First-principles data

We ran r²SCAN on Fe3Sc2Si (space group P6_3/mmc, #194) and found that its V/N is 14.5 Å^3/atom.